{"formula": "Al2SbAs", "sg": "I-42d", "case": "vanadium dopant on an Al site", "xc": "the study of a defect (r2SCAN+rVV10, against HSE06's band edges)", "ΔHf of the defect at EF = E_VBM + Eg/2 in its most favorable growth limit [eV]": 1.34}
{"formula": "NaGaGeS4", "sg": "P21/c", "case": "(100) surface", "xc": "HSE06, as a correction to r2SCAN+rVV10", "ionization energy of the lowest-energy surface (HSE06) [eV]": 7.33, "electron affinity (EA) from the HSE06 hybrid functional [eV]": 3.52}